Calculated properties

HSE06 with spin-orbit coupling predicts that BaZnAsP (Imm2) has a spin splitting at the conduction edge in HSE06 of 0.000 meV, a band gap with spin-orbit coupling in HSE06 of 0.40 eV, a spin splitting at the valence edge in HSE06 of 0.000 meV, a Rashba coefficient of the conduction edge in HSE06 of 0.03 eV Å, an excess of the least direct gap over the band gap with spin-orbit coupling in HSE06 of 0.08 eV and a valley splitting of the valence edge in HSE06 of 0.000 meV.